{"compound": "Mo6C5", "space_group": "C2/m", "system": "P_C center (site 2 of 3), sublattice concentration 1/15", "method": "r²SCAN+SOC", "near-Fermi-level density of states (DOS, window half-width ≈ 0.4 eV) [states/eV per atom]": 0.564}
{"compound": "In2AlAs3", "space_group": "P3m1", "system": "(11-20) slab, 8.5 Å thick", "method": "HSEsol", "calculated smallest direct gap [eV]": 1.688}
{"compound": "zinc-blende BP", "space_group": "F-43m", "system": "neutral P vacancy, 32-atom cell", "method": "GGA-PBEsol", "remark": "doubtful: the moment doesn't fit the electron count, so bands are partly filled on this k-mesh", "M_tot per cell [Bohr magnetons]": 0.813, "largest on-site spin moment [Bohr magnetons]": 0.031}
{"compound": "In3PAsSb", "space_group": "P3m1", "system": "(11-20) slab, 8.7 Å thick", "method": "HSE06 hybrid DFT", "calculated smallest direct gap [eV]": 1.538}